A surface Al atom (bonded to 3 O, and to C of the adsorbate; 0.6 Å above the adsorbate-free surface's top heavy atom; one of 2 alike) beside reacted AlEt3 (split into C2H5Al (on O) and 2 × C2H5 (on Al)) on clean α-Al2O3(0001) surface (adsorption density 0.73 nm⁻²) was studied in r2SCAN+rVV10 (remark: other products may be lower), where its shortest bond length Al-O equals 1.73 Å, its longest bond length Al-O equals 1.88 Å and its bond length Al-C (to the adsorbate) equals 1.96 Å.